Simulation summary

Calculations on LaRhGa2 in P21/m, No. 11 with r2SCAN yield a N(EF) of 0.51 per eV per atom.
With r2SCAN, we obtain for Sc12Mg3Zr in P4/mmm, No. 123 a N(EF) of 0.91 per eV per atom.
With r2SCAN, we obtain for Gd2Fe3Si5 in P4/mnc, No. 128 a N(EF) of 0.24 per eV per atom.
With r2SCAN, we obtain for Mg2VPt9 in P4/mmm, No. 123 a N(EF) of 0.84 per eV per atom.
Calculations on NiPd2 in Pnma with r2SCAN yield a N(EF) of 0.71 per eV per atom.
Calculations on MgCuGa in P-62m, No. 189 with r2SCAN yield a N(EF) of 0.27 per eV per atom.
With r2SCAN, we obtain for LuRh4B4 in I41/acd a N(EF) of 0.52 per eV per atom.
Calculations on CaSc3Se4 in Cmmm, No. 65 with r2SCAN yield a N(EF) of 0.59 per eV per atom.
With r2SCAN, we obtain for La6AgAl2 in Immm a N(EF) of 1.05 per eV per atom.
With r2SCAN, we obtain for ErFeB4 in Pbam, No. 55 a N(EF) of 0.19 per eV per atom.
With r2SCAN, we obtain for ZrPdCuAl in P-6m2 a N(EF) of 0.61 per eV per atom.
With r2SCAN, we obtain for LaTiPO in P4/nmm, No. 129 a N(EF) of 0.48 per eV per atom.